DFT results

The initial uptake of B2H6 with no inhibitor on Si0.5Ge0.5(100)-(2×1) bearing one H on each dimer atom, paired against amorphous SiO2 with an OH coverage of 4.1 nm⁻² (precursor pressure at the surface 10 Pa) was studied in transition-state theory on ωB97M-V//r2SCAN+rVV10 (no better than guessing on published processes) (remark: r2SCAN+rVV10 missed its lab check on sticking probabilities; first steps on ideal surfaces, not a film's selectivity; one patch of a glass that a learned potential made; the slab has a lower form; this approach missed its lab check on selectivity; uptake on H-terminated SiGe may be too low), where its log10 of the H/SiGe-to-SiO2 uptake rate ratio at 400 °C equals -3.3, its log10 of the H/SiGe-to-SiO2 uptake rate ratio at 500 °C equals -2.7 and its log10 of the H/SiGe-to-SiO2 uptake rate ratio at 600 °C equals -2.2.